Computed values

crystal, space group, system, method, remark, result
dissociation step *P2 → 2 *P on the (111) facet of NiSi terminated by both Ni and Si, -, -, RPBE//rev-vdW-DF2, -, energy barrier for the surface reaction from the adsorbed initial state 0.57 eV
hydrogenated a-SiCN containing 21 atom % H (Si₄₆N₃₂C₂₆H₂₈ supercell), -, "reaction Si-C + NH3 → Si-NH2 + H-C of one molecule with one Si-C bond, r(Si–C) = 1.96 Å, one bond selected for low ETS, attacked Si CN = 1 (H) + 3 (C), leaving C CN = 4 (Si), θ(Si–C–Si) = 87°/99°/117° to this bond", r²SCAN+rVV10, "barely checked against measurements; the glass is a bond-switching model; other bonds change too; this glass's gap and easiest reactions may be those of defects; probably about 0.2 eV too low, to judge by coupled cluster on molecules; the highest of 2 saddles", transition state energy ETS (referenced to the free gas and pristine glass) 0.27 eV; barrier to reaction from the molecule's energetically most favourable state beside the bond 0.60 eV
SiClN(CH3)2 adsorbed on Si-terminated TaSi2(10-12), -, -, rev-vdW-DF2, -, sum of net atomic Bader charges over the adsorbate -0.67 e; work function change upon adsorption at one adsorbate per 1.53 nm² -0.40 eV; highest harmonic wavenumber of the adsorbate 3037 cm^-1
β-Ga₂O₃ (space group C2/m) doped with 1.6×10²¹ cm⁻³ W (4.17% substitution on the Ga sublattice), -, "neutral impurity under periodic boundary conditions, site surrounded by 6 O, site-symmetry group m (Cs), cell held at the undoped r2SCAN lattice, without spin-orbit coupling", r2SCAN meta-GGA, "not checked against measurements; dopant states pin the Fermi level, so the carrier count is an estimate", mean energy of the minority-spin W d level in the conduction band (above the valence band edge) 5.82 eV; bottom of the minority-spin W d level in the conduction band (above the valence band edge) 5.33 eV; top of the minority-spin W d level in the conduction band (above the valence band edge) 6.31 eV; occupancy of the minority-spin W d level in the conduction band 0.0 %; share on W of the minority-spin W d level in the conduction band 61 %
"Ag/o-HfO₂/Ag stack in short circuit ((001)-oriented Pca2_1 film, (111)-oriented metal)", -, "8 cation layers thick, fcc Ag strained to match the film, abrupt interfaces, single domain, polarization referenced to cubic fluorite", PBEsol on r²SCAN+rVV10 geometries, the same calculation in HSE06 missed its lab check, electron Schottky barrier height with polarization pointing away from the interface 2.38 eV; electron Schottky barrier height with polarization pointing toward the interface 2.00 eV; depth of the valence-band maximum below the electrode Fermi level (P away from the interface) 1.99 eV; Φp (P pointing toward the interface) 2.37 eV
amorphous In-Ga-Zn oxide (In:Ga:Zn = 4:2:3), -, "O atom (bonded to 1 In, 1 Ga and 2 Zn at 1.91 to 2.33 Å), defect-free, quenched sample 4", HSE06 on r²SCAN geometries, "such values missed their lab check; a learned potential made the glass; the sign means little, as η is near 1", C_Q (e²qQ/h) of ¹⁷O -2.38 MHz
bare Ru(0001), -, "reaction [C2H5O]* + HfCp(NMe2)3 → NMe2* + [C2H5O]Hf(C5H5)(NMe2)2 (HfCp(NMe2)3 = (cyclopentadienyl)tris(dimethylamido)hafnium) at a full inhibitor layer of ethanol (bound by EtOH → C2H5O* + ½ H2; 5.7 per nm²), less one molecule per cell,, 1.57 nm² cell, gas at 10 Pa", transition-state theory on optB88-vdW//r²SCAN+rVV10, "not checked against measurements; from a constrained structure, not a true saddle; the products lie above the transition state; with estimated vibrations", "Arrhenius activation energy for reaction from the adsorbed state (250 °C) 0.78 eV; lg(k/s⁻¹) for the reaction starting from the adsorbed state, 250 °C 0.9; log10 of the reverse rate constant in s⁻¹ at 250 °C 6.4; log10 of the reactive sticking coefficient at 250 °C -11.0"
gaseous OsF2, -, name: osmium difluoride, binary-encounter-Bethe (BEB) theory on Hartree-Fock orbitals with an ωB97M-V threshold, not checked against measurements; Hartree-Fock's electronic state may differ from DFT's, "rate coefficient for ionization by electron impact (Maxwell–Boltzmann distribution, k_BT_e = 2 eV) 8e-17 m³/s; rate coefficient for ionization by electron impact (Maxwell–Boltzmann distribution, k_BT_e = 3 eV) 7.8e-16 m³/s; rate coefficient for ionization by electron impact (Maxwell–Boltzmann distribution, k_BT_e = 5 eV) 6e-15 m³/s; rate coefficient for ionization by electron impact (Maxwell–Boltzmann distribution, k_BT_e = 10 eV) 3.7e-14 m³/s"
gaseous NbOF, -, name: fluorooxoniobium, CCSD(T)//ωB97X-D3(BJ), not checked against measurements; a ground state's spin is unsure, adiabatic electron affinity (AEA) 1.46 eV; negative-ion vertical detachment energy 1.65 eV
regular N atom near the interface of nitrided SiO2 on the polar faces of 4H-SiC, -, "1.1 Å into the amorphous SiO2 from interface 1, the Si face, (0001), of 4H-SiC against nitrided SiO2, total charge +1, reaction: H in a bond of the channel → H on the interface's N", HISS + transition-state theory with a kT/h prefactor, one path at one site in one model; not checked against measurements, log10(kf/s⁻¹) with zero-point energy correction at 125 °C 7.0; log10(kf/s⁻¹) with zero-point energy correction at 400 °C 9.7
elementary step AlHCl* → AlH* + Cl* at the Al/Rh-terminated (110) surface of RhAl, -, -, RPBE//rev-vdW-DF2, a bond is so stretched that an adsorbate may be little more than its pieces, energy barrier for the surface reaction from the adsorbed initial state 1.01 eV
gas-phase reaction Si(iBu)(OMe)3 → SiH(OMe)3 + Me2C=CH2, -, -, ωB97M(2)//PBE0-D3(BJ), not checked against measurements, enthalpy of activation at 298 K (one step) 304.9 kJ mol⁻¹
gas-phase reaction Co(iPr-amd)2 → Co(iPr-amd) + iPr-amd, -, "iPr-amd: N,N'-diisopropylacetamidinato", PBE0-D3(BJ), -, shortest Co-N distance to the leaving ligand in the reactant 2.012 Å; longest Co-N bond length to the leaving ligand in the reactant 2.016 Å; Wiberg-Mayer bond order to the leaving group (total) 0.69; total Bader charge of the departing ligand in the reactant complex -0.61 e; unrelaxed electronic dissociation energy 451 kJ mol⁻¹
a single Pd adatom on monolayer WSe2, -, unreacted with the surface, HSE06+D3(BJ)//r²SCAN+rVV10, the same calculation in r2SCAN+rVV10 missed its lab check, binding energy relative to the free atom (positive = bound) 2.04 eV
Si-H bond cleavage in SiH(GeH₃)₂-H (SiGe cluster model) by aqueous HF, -, "1 M etchant, 3 more waters treated explicitly, direct channel with no intermediate adduct, distinct from the lowest-lying path found", ωB97M-V/SMD//B3LYP-D4, this method missed its lab check, maximum Gibbs energy rise from the reactants or any minimum to a later transition state at 25 °C 93.5 kJ mol⁻¹
quartz (SiO₂), "P3₂21, No. 154", "N in an interstitial position, total magnetic moment 1 μB for q = -2 and 0 μB for q = -3, metastable configuration at q = -3", DD-r²SCAN, one charge is never the lowest (negative U); an unsure charge correction; one vibration describes it poorly; such values missed their lab check, "Huang-Rhys parameter for charge state -2, from the relaxed geometry of charge state -3 94; effective vibrational energy ħΩ of the charge -2 state along the -2/-3 configuration coordinate 22 meV; Huang-Rhys parameter for charge state -3, from the relaxed geometry of charge state -2 65; effective vibrational energy ħΩ of the charge -3 state along the -2/-3 configuration coordinate 30 meV; emission FWHM at 0 K for hole capture in charge state -3 0.55 eV"